DFT-r2SCAN gives an O atom (bonded to 2 In and 2 Zn; 3.74 Å from the defect) at an O vacancy holding one H (charge +1; as H on metal; the missing O was bonded to 3 In; nearest metals In at 1.9 Å, In at 2.1 Å, In at 2.3 Å, In at 3.1 Å and Ga at 3.3 Å) in amorphous In-Ga-Zn oxide (In:Ga:Zn = 2:1:1) (remark: such values missed their lab check; a learned potential made the glass) a ¹⁷O quadrupole coupling C_Q (eQV_zz/h) of 1.41 MHz and a quadrupole asymmetry parameter η of 0.60. DFT-HSE06 predicts that a gallium–copper defect pair (Ga_Al–Cu_i) in α-Al2O3 in R-3c, no. 167 (q = +3, S = 1, approximate C1 symmetry) has a total spin-up minus spin-down population of the Al atoms of -0.01 electrons, a total spin-up minus spin-down population of the Cu atoms of 1.00 electrons, a total spin-up minus spin-down population of the Ga atoms of 0.00 electrons and a total spin-up minus spin-down population of the O atoms of 1.01 electrons. HSE06+D3(BJ) predicts that V_O near the interface of amorphous HfO2 deposited on monolayer WSe2 (distance to interface 1 = 2.5 Å, in a-HfO2, Hf coordination number 3) (remark: one site in one model; one charge is only metastable; the defect moves or rebonds away from this site; a lower structure may be missing; this method missed its lab check; includes rebonding) has a frozen-geometry +1 → +2 transition level above the valence-band top of monolayer WSe2 of 0.20 eV and a 1D configuration coordinate offset ΔQ, charge states +2/+1 of 17.5 amu^½ Å. CCSD(T) with measured sublimation enthalpies and rev-vdW-DF2's formation energy of the solid gives the reaction Ti(CH3)2Cp2(g) + 5 Al(CH3)3(g) + 17/2 H2(g) → Al3Ti(s) + 2 AlCp(g) + 17 CH4(g) a reaction enthalpy at 298 K of -8.10 eV. r²SCAN+rVV10 gives the reaction InCl3(g) → InCl2* + Cl* (dissociative adsorption; the two halves go to neighbouring atoms of two dimers in one row) at whichever two nearby dimer atoms give the lowest path (bare Si and bare Si) on bare Si(001)-2×1 surface (lateral cell area of 2.36 nm²) (remark: this method missed its lab check on barriers; a barrierless path may exist; a higher saddle may lie on the way; a lower path may exist; a state with two lone dangling bonds may have a lower, spin-polarized form; its electronic state is in doubt; other bonds change too; the saddle covers only a later part of the step; the saddle covers only part of the step; the saddle may be that of another motion) a reverse reaction barrier of 0.47 eV. r²SCAN ΔSCF on r²SCAN+rVV10 geometries predicts that a Cl atom (bonded to In; one of 3 alike) of intact adsorbed InCl3 on α-cristobalite SiO2(101) with 2.4 OSiMe3 and 2.4 OH per nm² (coverage 0.61 per nm²) (remark: its lab check passed, but had no case like this; one of several forms of this termination) has a Cl 2p3/2 binding energy (referenced to the vacuum level of the adsorbate-free surface, calibrated to one measured line) of 204.01 eV. DFT-r2SCAN gives chromium at the Σ9 (114)[1-10] symmetric tilt grain boundary in bcc molybdenum (site of lowest segregation energy, one solute atom per 0.84 nm²) a minimum Cr-Mo distance from the solute of 2.46 angstrom, a Bader charge of the Cr solute of 0.02 e, a Hirshfeld-projected local moment on the Cr impurity atom of 0.00 Bohr magnetons and a volume of the Voronoi polyhedron around the Cr solute of 13.9 Å³. r²SCAN+rVV10 predicts that the reaction O-SiH(NMe2)2* + H2O → O-SiH(NMe2)(OH)* + HNMe2 (co-reactant's ligand exchange; following O-H* + SiH(NMe2)3 → O-SiH(NMe2)2* + HNMe2; the grafted Si is bonded to one O of the surface) on hydroxylated monoclinic HfO2(-111) surface bearing 2.3 terminal OH and 2.3 bridging OH per nm² (lateral cell size 1.31 nm²) has a d(Si–O) of the new bond in the product of 1.74 angstrom. ωB97M-V//ωB97X-D3(BJ) predicts that the gas-phase addition MoO2(acac)2 + SiH2Cl2 → MoO(SiH2ClO)(acac)2Cl (acac: acetylacetonate) has an Eckart-barrier tunneling enhancement factor at the highest saddle point at 100 °C of 1, an Eckart-barrier tunneling enhancement factor at the highest saddle point at 200 °C of 1, an Eckart-barrier tunneling enhancement factor at the highest saddle point at 300 °C of 1 and an Eckart-barrier tunneling enhancement factor at the highest saddle point at 400 °C of 1. r²SCAN ΔSCF gives a sodium–vacancy defect pair (Na_Cd–V_Cd) in sphalerite-type CdTe (charge -1, atom: Te with 1 Te at 2.79 Å, 2 Cd at 2.91 Å and 1 Na at 3.08 Å, 2.4 Å from the defect) (remark: such values missed their lab check, which had only other elements) an initial-state contribution to the Te 3d core-level shift relative to the perfect crystal of 0.32 eV. r²SCAN+rVV10 gives the etch step O3(g) → O (on 1 Se) + O2 (near the surface, with no covalent bond to it) (O3 breaking its O-O bond) on WSe2 (monolayer) (A = 1.51 nm² per surface cell) (remark: not checked against measurements; a spin crossing wasn't calculated) an intrinsic barrier from the adsorbed state of 0.70 eV, a transition-state energy relative to the separated reactants of 0.36 eV and an overall barrier (largest rise from any state to a later one) of 0.70 eV. DFT-r2SCAN predicts that hexagonal ZrB2 (10-11) in P6/mmm, no. 191 (AlB2-type, slab thickness 17.4 Å, relaxation in 1×1 periodicity, cleavage plane between layers 1.45 Å apart, B outermost on each face) has a WF of 4.09 eV. When ZrB2 (P6/mmm) is measured, the work function is 3.74 eV (298 K).